First-principles data

Crystal; Functional; Remark; Rate per path of hopping in the second easiest direction (25 °C) [s⁻¹]; Rate per path of hopping in the second easiest direction (100 °C) [s⁻¹]; Rate per path of hopping in the second easiest direction (250 °C) [s⁻¹]; Rate per path of hopping in the second easiest direction (400 °C) [s⁻¹]
isolated Sb adatom on Cl-terminated Si(100)-(2×1) (one Cl per dimer atom); transition-state theory on PBEsol with r2SCAN+rVV10's prefactor; "the same calculation in r2SCAN+rVV10 missed its lab check on barriers; the adatom is metastable, as it's lower once it enters or rearranges the surface; the prefactor is assumed, and may be tenfold off; only a scale, as the barrier is under 3 kT"; 1.4e+11; 1.9e+11; 2.6e+11; 3e+11
one adsorbed Hf atom on an W(211) substrate; transition-state theory on r2SCAN+rVV10 with PBEsol's prefactor; "this method missed its lab check on barriers; the program warned about an electronic state; the slab's magnetism may be an artefact"; 1.4e-37; 1.1e-27; 2.3e-16; 4.3e-10